[hybrid DFT (HSE06)] PtCd5 [Cmmm], lattice fixed to that of PtAu5: computed E_gap = 0.0 eV
[vdW-DF3-opt1] BaSrI2Cl2 [R3m] (remark: doubtful: the cell and its end members may not have kept one structure): mixing energy relative to BaSrCl4 and BaSrI4 in the R-3m structure = 81.72 meV atom⁻¹
[DFT (r2SCAN)] RuPSe [P2_1/c]: a-axis lattice constant = 5.936 Å, cell parameter along the b axis = 5.949 Å, lattice parameter c = 6.016 Å, volumetric mass density = 7.116 g/cc, average nearest-neighbour interatomic distance = 2.393 Å, conventional-cell β = 112.0 degrees; vs experiment: density 7.14 g/cm³ (arsenopyrite type, 298 K, X-ray density)
[DFT (r2SCAN)] SrCd5O6 [C2/m]: frequency of the highest optical mode at Γ in the computed cell = 468.9 cm^-1
[DFT-LDA] MgMnO2 [P4/mmm] (remark: not the ground state): volume = 9 Å³ per atom
[r2SCAN-L] CsRbAl2S4 [C2]: ΔHf = -1.5 eV per atom
[DFT (r2SCAN)] bismuth orthoarsenate [I4_1/a], -0.5% biaxial strain parallel to (110): static dielectric constant κ = 32
[DFT (PBEsol)] CdMgSTe [Pmm2]: lowest zone-center optical phonon frequency (negative if imaginary) = 50.12 cm^-1
[DFT (PBEsol)] Ti8Pb3Ge [Imm2]: electronic density of states near the Fermi level (within about 0.4 eV) = 1.011 states/eV per atom, mixing energy relative to Ti2Ge and Ti2Pb in the P63/mmc structure = 13.46 meV atom⁻¹
[HSEsol] Ba3SrTaNbS9 [P3m1]: computed Eg^dir = 1.237 eV
[PET-MAD-S 1.6 (machine-learned potential)] SrCd2Bi2 [P-3m1]: lowest zone-center optical phonon frequency (negative if imaginary) = 36.06 cm^-1
[DFT (PBEsol)] GaAl4AsSb4 [R3m], +3% biaxial strain parallel to (0001) (remark: without LO-TO splitting): highest phonon wavenumber at q = 0 (without LO–TO splitting) = 347 cm^-1